Computed values

ωB97M-V/SMD//B3LYP-D4 gives the third transition state in the aqueous oxidation of the Si-P bond of SiH2(OH)-PH2 (a cluster model of phosphorus-doped silicon) by H2O2 (3 further explicit waters, etchant at 1 mol/L, multistep oxidation; at this point: P-O forms, Si-P breaks, O-O breaks and 2 H transfers) a Si-P WBO (bond to leaving group) of 0.68, an IAO-derived charge of the silicon center of 1.10 e and an IAO atomic charge on the departing P atom of -0.21 e.
ωB97M-V/SMD//B3LYP-D4 predicts that the first transition state in the aqueous cleavage of the Si-P bond of SiH2(OH)-PH2 (a cluster model of phosphorus-doped silicon) by OH⁻ (3 further explicit waters, etchant at 1 mol/L, associative path; at this point: Si-O forms) has a Si-P WBO (bond to leaving group) of 0.94, an IAO-derived charge of the silicon center of 1.01 e, an IAO atomic charge on the departing P atom of -0.19 e and a Wiberg bond order (WBO) of the forming silicon–oxygen bond of 0.08.